First-principles data

| formula | case | functional | remark | Fermi level above the amorphous InGaZnO4 VBM at which charge states -1 and -2 have equal formation energy [eV] |
|---|---|---|---|---|
| a Ga vacancy near the interface of amorphous SiO2 on amorphous InGaZnO4 (model 2) | 2.4 Å into the amorphous InGaZnO4 from interface 1 | TASK | one site in one model; a metastable level in HSE06; the defect moves or rebonds away from this site; includes a wider rearrangement of the stack; the same calculation in HSE06 missed its lab check | 1.28 |